- Na3Ag3Sb2 (space group R-3m, no. 166): r2SCAN0 volume 26.1 Å³ per atom
- AgPdSn (space group R-3m, no. 166): r²SCAN resistivity times mean free path, ρλ (along c) 20.26 10⁻¹⁶ Ω m²